First-principles data

When Sr₃Ta₄O₁₂ (space group Im-3) is calculated with r²SCAN, the K0 is 193 GPa.

We ran r2SCAN+rVV10 on Mn₃Zn₅ (space group Cmmm) and found that its K0 is 96 GPa.

We ran r²SCAN on Ni₅(PO₄)₄ (space group P-1) and found that its K0 is 91 GPa.

We ran r2SCAN+rVV10 on La4Ti3O12 (space group R-3) and found that its K0 is 171 GPa.

When NaBC (space group P6₃/mmc) is calculated with r2SCAN+rVV10, the K0 is 146 GPa.

When Ti₃GeO₈ (space group C222) is calculated with r2SCAN+rVV10, the K0 is 203 GPa.

We ran GGA-PBEsol on Nb₈FeRh₂₃ (space group P4/mmm) and found that its K0 is 276 GPa.

We ran r²SCAN on CuInMo₂O₈ (space group C2/c) and found that its K0 is 134 GPa.